Simulation summary

At the r2SCAN+U level, SrFeSbO5(100) surface in C2/c, no. 15 shows an IP of 5.81 eV.
According to r²SCAN, fergusonite YNbO4(010) surface in C2/c, no. 15 has an IP of 7.76 eV.
At the r²SCAN level, the (100) surface of Ti3SnO8 in Cmmm shows an IP of 7.67 eV.
According to r²SCAN, the (110) surface of LiMgN in F-43m has an IP of 3.44 eV.
At the r2SCAN+rVV10 level, Pb2TiO(SeO3)2ClF(001) surface in P2_1, no. 4 shows an IP of 5.85 eV.
At the r²SCAN level, the (110) surface of LiSi2P3 in Cmc21 shows an IP of 5.32 eV.
At the r²SCAN level, AlAsO4(100) surface in I4_1md, no. 109 shows an IP of 8.14 eV.
At the r²SCAN level, LiCaBi(110) surface in F-43m, no. 216 shows an IP of 4.04 eV.
According to r2SCAN+rVV10, AgCdAlTe3(010) surface in Cm, no. 8 has an IP of 5.43 eV.
At the r²SCAN level, the (102) surface of AgZn2GaSe4 in I-42m shows an IP of 5.82 eV.
According to r2SCAN+U, the (010) surface of Gd2Mo3O12 in C2/c has an IP of 7.95 eV.
According to r²SCAN, TiV2O7(100) surface in Pa-3, no. 205 has an IP of 8.82 eV.
At the r2SCAN+rVV10 level, the (130) surface of AgZnInTe3 in C2221 shows an IP of 5.33 eV.
According to r2SCAN+rVV10, LiMgSbO4(110) surface in Imma, no. 74 has an IP of 6.62 eV.
According to r2SCAN+rVV10, the (0001) surface of Sn2Te3 in P-31m has an IP of 5.61 eV.
According to r²SCAN, Li2PbO3(131) surface in C2/c, no. 15 has an IP of 5.94 eV.
According to r2SCAN+rVV10, NaAlTe2(110) surface in I4/mcm, no. 140 has an IP of 4.11 eV.
At the r2SCAN+rVV10 level, the (10-1) surface of HAsO3 in P-1 shows an IP of 8.01 eV.
According to r2SCAN+U, orthorhombic YFeO3(121) surface has an IP of 6.02 eV.
At the r2SCAN+rVV10 level, the (116) surface of In2AlSb3 in I-4m2 shows an IP of 4.88 eV.
According to r2SCAN+rVV10, SrInI3(010) surface in Cmcm, no. 63 has an IP of 5.82 eV.
At the r2SCAN+D4 level, C18S2F10(001) surface in P-1, no. 2 shows an IP of 6.03 eV.
According to r²SCAN, the (01-12) surface of CaCN2 in R-3m has an IP of 4.87 eV.
According to r2SCAN+U, spinel MnRh2O4(100) surface has an IP of 4.30 eV.